First-principles data

compound  symmetry  system  theory  mean atomic volume [Å³/atom]
Al4PAs3  R3m  at 4 GPa  DFT-r2SCAN  21.3
triclinic Ba2Sr4Ni2SO7  No. 2  -  DFT-PBEsol  17.6